- Ca2Ni [C2/m, monoclinic]: r2SCAN+rVV10 shortest Ni–Ni bond length 2.32 angstrom, minimum calcium–nickel bond distance d_min 2.85 angstrom
- bismuthinite (Bi2S3) [Pnma]: r2SCAN+rVV10 minimum bismuth–sulfur bond distance d_min 2.61 angstrom
- zinc-blende cadmium monosulfide: r2SCAN minimum cadmium–sulfur bond distance d_min 2.55 angstrom
- CaGe2O5 [Pbam, orthorhombic]: r2SCAN minimum germanium–oxygen bond distance d_min 1.82 angstrom, minimum calcium–oxygen bond distance d_min 2.32 angstrom